First-principles data

MgHgZnCdTe4 (Cm) (-3% biaxial strain in the (010) plane, other dimensions held) was studied in DD-PBE0, where its calculated E_gap equals 1.46 eV.
Hg2Cd2MgO5 (P1, #1) was studied in PBEsol, where its calculated E_gap equals 0.00 eV.